Computed values

triclinic NaEu(C₂O₄)(SO₃)·3H₂O in P1̄, triclinic, (001)-oriented surface, C termination above OH
functional: r2SCAN+rVV10
outward relaxation of surface C atoms relative to the slab center: 0.20 angstrom

monoclinic RuSbS in P2₁/c, monoclinic, (001)-oriented surface, Sb termination above S
functional: r2SCAN
isotropic surface stress f (tensile positive): 0.4 N/m

trigonal Ge₃Te₂Se in P3m1, trigonal, (101̄0)-oriented surface, half a layer of GeTe termination above GeSe, from the bulk band edges
functional: r2SCAN+rVV10
conduction band minimum below the vacuum level: 4.14 eV

monoclinic SiSeS in P2₁/c, monoclinic, F on the Se site (FSe)
functional: HSE06
ε(0/1+) − Ev: 1.68 eV
Ec − ε(0/1+): 2.01 eV
ε(1-/0) − Ev: 2.26 eV
Ec − ε(1-/0): 1.44 eV

monoclinic CoNbO₄ in C2/m, monoclinic, (010)-oriented surface, CoNbO₄ termination above CoNbO₄, from the bulk band edges
functional: HSE06
ionisation energy: 7.57 eV

L21 Pd₂ZrIn, In_Pd–Pd_In double antisite, charge: 0
functional: r2SCAN
E_f (close antisite pair): 1.59 eV

awaruite (FeNi₃), Ni hopping between interstitial positions, path: the easiest that leads in all three directions
functional: r2SCAN on a learned potential's paths
3D migration barrier: 0.31 eV

wurtzite ZnO in P6₃mc, hexagonal, defect pair of a vacancy on the O sublattice and Al on the Zn site (VO–AlZn)
functional: PBE0
binding energy of the complex ((Al_{Zn}–V_{O}) (q = +3) formed from Al_{Zn} (q = +1) + V_{O} (q = +2), energy cost of separating the pair): -1.06 eV
binding energy of the complex ((Al_{Zn}–V_{O}) (q = +1) formed from Al_{Zn} (q = +1) + V_{O} (q = 0), energy cost of separating the pair): -1.06 eV